{"compound": "the gas-phase dissociative electron attachment e⁻ + MoCl5(NMe3) → MoCl4(NMe3) + Cl⁻", "method": "PBE0-D3(BJ)//ωB97X-D3(BJ)", "remark": "not checked against measurements", "thermochemical threshold energy at 0 K [eV]": -1.94}
{"compound": "gas-phase ion-pair formation e⁻ + Me2S2 → SMe⁺ + SMe⁻ + e⁻", "system": "parent molecule: dimethyl disulfide", "method": "ωB97M-V//ωB97X-D3(BJ)", "remark": "not checked against measurements", "thermochemical threshold energy at 0 K [eV]": 10.13}